Computed values

CGeSi2 (Pmn21, No. 31), (100) facet, 10.1 Å thick by revPBE → conduction band minimum below the vacuum level 4.4 eV
MoSTe, Br_Te center in a sheet, 1 out of 12 by hybrid DFT (HSE06) (remark: doubtful) → conduction band minimum below the vacuum level 4.8 eV
MoSSe, V_S^{×} center in a sheet, periodic cell with 36 atoms by DFT (PBEsol) (remark: doubtful) → conduction band minimum below the vacuum level 4.2 eV
zinc silicate-II, (110) facet, 7.5 Å thick by DFT (PBEsol) → conduction band minimum below the vacuum level 5.3 eV
Na2ClBr (R-3m), (11-20) surface, 4.0 Å film by HSE06@PBE → conduction band minimum below the vacuum level 1.8 eV
As3Ga2In3P2 (R3m, No. 160), (11-20) facet, 8.3 Å thick by DFT (PBEsol) → conduction band minimum below the vacuum level 4.0 eV
Bi2SbScTe6 (Cm, No. 8), isolated sheet, 1-layer slab by hybrid DFT (HSE06) (remark: doubtful) → conduction band minimum below the vacuum level 3.8 eV
Ge5Sn (Imm2, No. 44), (010) facet, H-terminated 18.5 Å slab by WC → conduction band minimum below the vacuum level 3.9 eV
BiSbSe2Te (P2/m, No. 10), isolated sheet, 2L by PBE+D3(BJ) → conduction band minimum below the vacuum level 4.7 eV
Al2GaSb3 (P3m1, No. 156), (11-20) facet, 4.3 Å thick by hybrid DFT (HSE06) → conduction band minimum below the vacuum level 3.5 eV
wurtzite boron nitride, (10-10) facet, 8.8 Å thick by DFT (PBE) → conduction band minimum below the vacuum level 2.6 eV; vs expt.: BN (cubic, F-43m): electron affinity -0.3 eV
CdO5Se2 (C2/c, No. 15), (001) facet, 13.1 Å thick by DFT (PBEsol) → conduction band minimum below the vacuum level 3.5 eV
alpha-tin monoxide, isolated sheet, 3L by PBE+D3(BJ) → conduction band minimum below the vacuum level 3.8 eV; vs expt.: SnO (P4/nmm): electron affinity 3.8 eV (printed film about 4 nm thick, UPS)
lithium aluminum disulfide (P3m1, No. 156), (11-20) facet, 7.5 Å thick by DFT (PBEsol) → conduction band minimum below the vacuum level 3.5 eV
GaSc2N3 (P-3m1), (10-10) surface, 10.9 Å film by DFT (PBEsol) → conduction band minimum below the vacuum level 3.3 eV
Cd3HgMgTe5 (Imm2, No. 44), (100) facet, 9.4 Å thick by DFT-LDA → conduction band minimum below the vacuum level 4.1 eV